Zr(CH2)(CH3)Cp2 adsorbed on Si-terminated ZrSi2(021) (axes c < a < b) by RPBE//rev-vdW-DF2 (remark: the same calculation in rev-vdW-DF2 missed its lab check) → E$_{form}$ (ref. Zr(s), CH$_4$(g), H$_2$(g)) 12.47 eV
phase change Ga$_2$Br$_6$ (solid) → Ga$_2$Br$_6$ (gas), molecular crystal, SG P21/c, 2 f.u./primitive cell by r²SCAN-D4//rev-vdW-DF2 (remark: the same calculation in rev-vdW-DF2 missed its lab check on differences between like compounds) → ΔE$_{sub}$ (static, no vibrations) 89.7 kJ mol⁻¹, enthalpy of sublimation at 298 K 84.8 kJ mol⁻¹, D4 term of the sublimation energy excluding zero-point and thermal effects 57.4 kJ mol⁻¹
heavily doped InP (F-43m) with 3.12% substitution of In by C ([C] = 6.1×10²⁰ cm⁻³), periodic array of neutral dopants, at the undoped r2SCAN+rVV10 lattice, site symmetry 3m, no spin-orbit coupling by TASK on r²SCAN geometries (remark: not checked against measurements; another form is close in energy, and other methods may prefer it) → calculated majority-spin in-gap impurity band centroid above the valence band edge 0.37 eV, calculated in-gap impurity band minimum above the VBM (majority spin) 0.31 eV, calculated upper edge of the majority-spin impurity band in the gap, measured from the valence band maximum 0.42 eV, electron filling of the in-gap majority-spin dopant band 100 %, C character of the majority-spin in-gap impurity band 28 %, percentage of the dopant-induced majority-spin band in the gap residing on the atoms next to carbon 21 %
La substituting for Hf at the 180° domain wall on (110) in ferroelectric orthorhombic (Pca2_1) Hf$_{0.5}$Zr$_{0.5}$O$_2$, with the tetragonal pattern reversed and the polar layers in register, cations ordered in planes that alternate along c, charge -1, defect at (0.5, 0.5, 0) of the non-polar parent's cell, one defect per 74 Å² of wall, wall moving with oxygen crossing the cation plane by r²SCAN on r²SCAN+rVV10 geometries (remark: not checked against measurements; depends on the cell's width; uncorrected for its images' field, which can attract the wall) → activation energy of the single wall step that crosses the defect, taken in the easier direction 0.164 eV, domain-wall step barrier through the defect, harder direction 0.641 eV, overall energy barrier for the domain wall to pass the defect, easier direction 0.603 eV, overall energy barrier for the domain wall to pass the defect, harder direction 0.679 eV
gas-phase reaction SiH3OCH(CH2N(CH3)2)(CH3) → SiH3OCH(CH2NCH3)(CH3) + CH3 by a collision-limit estimate on PBE0-D3(BJ) with Lindemann falloff (remark: not checked against measurements) → log k upper limit (base 10, k in s⁻¹) at 300 °C and 100 Pa N$_2$ -9.1
β-silicon carbide, point defect Mn$_{Si}$, q = +1, S = 2/2, without phonon–carrier scattering, n$_{def}$ = 1×10²⁰ cm⁻³ by HSE06 (partly with r²SCAN force constants) + T-matrix and Boltzmann transport (remark: the same calculation in r2SCAN missed its lab check on dopants that give free carriers; the defect's scattering is probably a little low; leaves out scattering by the defect's spin or reorientation; may not be converged in the phonon mesh; from a small supercell, whose images affect the defect strongly) → lattice contribution to thermal conductivity at room temperature including boundary scattering with L$_b$ = 20 nm 30.9 W m-1 K-1, lattice contribution to thermal conductivity at room temperature including boundary scattering with L$_b$ = 100 nm 69.5 W m-1 K-1, lattice contribution to thermal conductivity at room temperature including boundary scattering with L$_b$ = 1000 nm 131 W m-1 K-1
gas-phase reaction [Nb(OMe)5]2 → 2 Nb(OMe)5 by a collision-limit estimate on ωB97M-V//PBE0-D3(BJ) (remark: not checked against measurements) → log10 k$_∞$ (s⁻¹), upper bound, 200 °C 5.6, log10 k$_∞$ (s⁻¹), upper bound, 300 °C 8.3, log10 k$_∞$ (s⁻¹), upper bound, 400 °C 10.2
amorphous multicomponent oxide with In, Ga and Zn cations in a mole ratio of 2:2:1, O atom (bonded to 1 In and 2 Ga at 1.87 to 2.16 Å), defect-free quenched configuration #1 by r²SCAN with semicore states (remark: such values missed their lab check; a learned potential made the glass) → ¹⁷O NMR quadrupolar coupling parameter C_Q 5.66 MHz
NH$_2$ on the bare AlN(10-10) surface, adsorbed without dissociation, 1.08/nm² by HSE06-D3//r²SCAN+rVV10 (remark: not checked against measurements) → energy of adsorption, negative when adsorption is favorable -2.66 eV
unsupported (110) nanosheet comprising 5 cationic layers of orthorhombic Pca21-ZrO$_2$, without surface passivation, polar axis along [001] by one-shot HSE06 on r²SCAN+rVV10 orbitals and geometries (remark: not checked against measurements; the k-mesh can miss a band edge) → electron affinity from the bulk band edge for the surface with the higher vacuum level 1.37 eV, bulk-referenced electron affinity (lower-vacuum-level side) 1.24 eV
an isolated pair of neutral C and Tl atoms, lowest electronic state found, relative to the separate atoms by scalar-relativistic r²SCAN (remark: not checked against measurements) → V(r = 0.2 Å) 7677.6 eV, V(r = 0.25 Å) 4767.6 eV, V(r = 0.3 Å) 3127.1 eV, V(r = 0.35 Å) 2115.5 eV, V(r = 0.4 Å) 1480.9 eV, V(r = 0.45 Å) 1070.0 eV
clean Si(001)-(2×1) with rebonded SB steps, reaction SiH3Cl(g) → SiH2Cl* + H* (dissociative adsorption) at two neighbouring rebonded atoms at a step's foot (bare Si and bare Si), 4.73 nm² surface cell by rev-vdW-DF2//r²SCAN+rVV10 (remark: not checked against measurements; the steps were kept buckled, though a level form with spins is lower in some methods) → pre-reaction adsorption energy, negative when bound -0.46 eV
bare TiN(100) surface, surface Ti atom (bonded to 5 N, and to O of the adsorbate; 0.1 Å below the adsorbate-free surface's top heavy atom) beside intact adsorbed acetic acid, adsorbed at a surface density of 0.86 × 10¹⁴ per cm² by RPBE ΔSCF on r²SCAN+rVV10 geometries (remark: its lab check passed, but had no case like this; its calibration, in a metal, may not carry over) → Ti 2p3/2 core-electron binding energy (CEBE) from E$_F$ on a scale anchored to one measured line 454.91 eV
amorphous Si$_3$N$_4$ with surface densities of 4.3 NH$_2$ and 4.3 NH per nm², reaction N-H* + MoO2Cl2 → N-MoO2Cl* + HCl at a full inhibitor layer of 1,2-ethanedithiol (bound by ethanedithiol + NH2* → C2H5S2* + NH3; 3.4 per nm²), less one molecule per cell,, at a gas pressure of 10 Pa, in a 1.16 nm² simulation cell by transition-state theory on r²SCAN+rVV10 (remark: not checked against measurements; an unconfirmed saddle; its edge-sharing tetrahedra may be unusually reactive; one patch of a glass that a learned potential made; the reference layer relaxed to a lower form; the slab has a lower form; with estimated vibrations) → log10 A (s⁻¹), reaction from the adsorbed state, 400 °C 13.2, log k (base 10, k in s⁻¹) for the surface reaction from the adsorbed state at 400 °C 5.8
initially bare NiAl(110), after adsorbing 17.3 H per nm², 0.92 nm² cell by RPBE//r²SCAN+rVV10 (remark: r2SCAN+rVV10 missed its lab check on level shifts) → work function (WF) 4.33 eV, work function shift with respect to the unmodified surface -0.29 eV
amorphous multicomponent oxide with In, Ga and Zn cations in a mole ratio of 4:1:1, Ga atom (bonded to 4 O; 3.92 Å from the defect) at an O vacancy holding one H (charge +1; as H on metal; the missing O was bonded to 3 In and 1 Ga; nearest metals In at 2.2 Å, In at 2.2 Å, In at 2.3 Å, Ga at 2.4 Å and In at 3.1 Å) by LAK on r²SCAN geometries (remark: such values missed their lab check; a learned potential made the glass) → C_Q(⁷¹Ga) 14.0 MHz
NbNiB in Cmcm, r2SCAN-optimized geometry with lattice parameters c < a < b by HSE06 → average Fermi velocity 4.47 ×10⁵ m/s
bare Cu(111), reaction HfCp(NMe2)3 → Hf(C5H5)(NMe2)2* + NMe2* (HfCp(NMe2)3 = (cyclopentadienyl)tris(dimethylamido)hafnium) at a full inhibitor layer of butanethiol (bound by BuSH → C4H9S* + ½ H2; 6.1 per nm²), less one molecule per cell,, 1.48 nm² cell, gas at 10 Pa by transition-state theory on r²SCAN+rVV10 (remark: not checked against measurements; a surface atom is drawn up, over an unknown barrier; from a constrained structure, not a true saddle; its electronic state is in doubt; with estimated vibrations) → log10 A (s⁻¹), reaction from the adsorbed state, 250 °C 9.8, log k (base 10, k in s⁻¹) for the surface reaction from the adsorbed state at 250 °C -30.5
amorphous InGaZnO$_4$ with 6.9 OH per 100 Å² of surface, reaction O-H* + Hf(NMe2)4 → O-Hf(NMe2)3* + HNMe2 (Hf(NMe2)4 = tetrakis(dimethylamido)hafnium) at a full inhibitor layer of (dimethylamino)trimethylsilane (bound by SiMe3(NMe2) + H* → SiC3H9* + C2H7N; 3.4 per nm²), less one molecule per cell,, at a gas pressure of 10 Pa, in a 1.16 nm² simulation cell by transition-state theory on optB88-vdW//r²SCAN+rVV10 (remark: not checked against measurements; one patch of a glass that a learned potential made; the slab has a lower form; with estimated vibrations) → Arrhenius activation energy for reaction from the adsorbed state (250 °C) 1.15 eV, log k (base 10, k in s⁻¹) for the surface reaction from the adsorbed state at 250 °C -2.4, log10 of the rate constant of the reverse reaction in s⁻¹ at 250 °C 6.7, decadic logarithm of the reaction probability per incident molecule at 250 °C -12.3
interstitial O atom at the 48.9° asymmetric Σ51 grain boundary (1 -4 0)/(-10 -2 7) of bcc Mo, site ranked 36 of 121 by stability with a machine-learned interatomic potential (1 = most stable), 0.81 solute atoms/nm² by LAK + Landauer transport (remark: the same calculation in r2SCAN missed its lab check on pure metals' clean boundaries) → additional specific resistance due to the solute 0.056 fΩ m², specific resistance 1.12 fΩ m², mean electron reflection probability for incidence from the (1 -4 0) grain 57.7 %, mean electron reflection probability for incidence from the (-10 -2 7) grain 55.7 %, Landauer conductance per unit area 0.5056 ×10¹⁵ S/m²
amorphous HfO$_2$ with 6.7 OH per 100 Å² of surface, reaction Si(nPr)(OMe)3 → Si(nPr)(OMe)2* + OMe* (with further changes of bonds; Si(nPr)(OMe)3 = trimethoxy(propyl)silane), at a gas pressure of 10 Pa, in a 1.19 nm² simulation cell by transition-state theory on r²SCAN+rVV10 (remark: this method missed its lab check on sticking probabilities; a lower path may exist; one patch of a glass that a learned potential made; other bonds change too; the product can fall back, so it assumes a further step that takes 1 s; with estimated vibrations) → log10 of net reaction events per site per second at 150 °C, disregarding competing reactions 0.9, log10 of net reaction events per site per second at 250 °C, disregarding competing reactions -0.6, log10 of net reaction events per site per second at 350 °C, disregarding competing reactions -3.5, log10 of net reaction events per site per second at 450 °C, disregarding competing reactions -5.7
amorphous oxide of In and Zn in the atomic ratio 1:1, O atom (bonded to 2 In and 2 Zn at 1.98 to 2.38 Å), defect-free quenched configuration #3 by r2SCAN (remark: such values missed their lab check; a learned potential made the glass) → ¹⁷O NMR quadrupolar coupling parameter C_Q 1.70 MHz, EFG asymmetry parameter η 0.26
aqueous cleavage of the Si-O bond of Si(OH)-O at a corner of the cube Si8O12, whose other corners bear H (a cluster model of SiO2) by F⁻, 3 extra explicit H2O, [etchant] = 1 M, associative pathway by LC-ωPBE-D3(BJ)/SMD//B3LYP-D4 (remark: this method missed its lab check; B3LYP-D4 and ωB97M-V disagree, so the saddle may be misplaced) → Gibbs free energy of activation ΔG‡ at 25 °C for the greatest climb from the reactants or any previously reached minimum 117.9 kJ mol⁻¹, log10 k (Eyring, per bond, k in s⁻¹, 25 °C, 1 M etchant) -7.9
gaseous Ga(CH2)(CH3)2 by ωB97M-V//ωB97X-D3(BJ) → spin multiplicity M of the ground electronic state 2